compound, theory, remark, result
Imm2 Cu2SnTe3(101) contact on Fm-3m CeO2(111), r²SCAN+rVV10 with HSE06 band edges, this method failed a lab check: a barrier's change between two metals on one substrate, electron barrier 0.763 eV; hole barrier 2.71 eV
ZrC on ZnS(110), r2SCAN, -, interface energy 0.599 J/m²
Pm-3m MgPd(111)/P63/mmc Ti3Al(0001) interface, r²SCAN+rVV10, -, work of separation 3.42 J/m²; shortest distance across 2.42 Å; contact potential 0.0822 eV
Ga/CdSe(0001) stack, r2SCAN, -, interface energy 0.379 J/m²